First-principles data

DFT (r2SCAN) gives hexagonal AlPtSc [P63/mmc] a computed band gap E_g of 0.0 eV.
DFT (r2SCAN) gives tetragonal Cu2BaO3 [P41212] a volumetric mass density of 6.21 g/cm^3, an energy above the lowest-energy combination of other phases of 36 meV atom⁻¹ and a cohesive energy per atom of 4.52 eV/atom.
DFT (PBE) predicts that cubic RhHf [Pm-3m] has a modulus of rigidity of 24.4 GPa and an elastic modulus of 70 GPa.
r2SCAN+rVV10 predicts that monoclinic PdBrCl [Pc] has a net spin moment of 0.0 μB per atom.
DFT (PBE) gives rhombohedral UAs [R-3m] a largest local moment of 2.01 μB, a magnetization of 0.00 T, an absolute DOS spin polarization at E_F of 0.0 % and an energy advantage of parallel spin alignment over the best alternative arrangement of -23 meV per magnetic atom. When UAs (NaCl type, Fm-3m) is measured, the ordered moment is 2.24 μB (for U, type IA phase, just below the 63 K moment-jump transition, neutron diffraction).
hybrid DFT (HSE06) predicts that monoclinic NaCs2AsO4 [P21/m] has a computed minimum direct energy gap of 5.63 eV.
r2SCAN+rVV10 predicts that monoclinic NaOH·3H2O [Cm] has a ΔE_f of -1.2 eV/atom.
r2SCAN+rVV10 gives tetragonal K5RbS3 [I-4m2] a volume of 34 Å³/atom.
DFT (r2SCAN) gives orthorhombic MgPm2O4 [Pbam] (remark: 4f levels left out) a computed band gap E_g of 2.9 eV.
DFT (PBE) gives monoclinic AlPb2F7 [Cc] a net spin moment of 0.0 μB per atom.
DFT (r2SCAN) gives orthorhombic Cu2Eu [Imma] a volumetric mass density of 8.10 g/cm^3, an energy above the lowest-energy combination of other phases of 2 meV atom⁻¹, a cohesive energy per atom of 3.43 eV/atom and a DOS at the Fermi level of 0.52 per eV per atom.
DFT (PBE) gives FeCoIr [I4mm] a net spin moment of 0.0 μB per atom.
hybrid DFT (HSE06) predicts that rhombohedral Ho2B3F15 [R3c] (remark: 4f levels left out) has a computed band gap E_g of 9.4 eV.
DFT (r2SCAN) predicts that orthorhombic FeTiBC [Cmcm] has a largest local moment of 2.05 μB, a magnetization of 0.00 T, an absolute DOS spin polarization at E_F of 0.0 % and an energy advantage of parallel spin alignment over the best alternative arrangement of -39 meV per magnetic atom.
BEEF-vdW gives tetragonal Ni2SrAs2 [I4/mmm] a volume of 19 Å³/atom.
DFT (r2SCAN) gives trigonal BeKPO4 [P31c] a computed band gap E_g of 6.2 eV.